the study of adsorption in HSE06+D4 (starting from r²SCAN's structures) predicts that the (100) face of orthorhombic Cu$_{2}$SiS$_{3}$ (space group Cmc2$_{1}$, orthorhombic) has an adsorption energy ΔE_S calculated with HSE06+D4 of 1.30 eV.
the study of adsorption in HSE06+D4 (starting from r²SCAN+rVV10's structures) gives the (010) face of monoclinic gallium(III) telluride (space group Cc, monoclinic) an adsorption energy ΔE_S calculated with HSE06+D4 of 0.14 eV.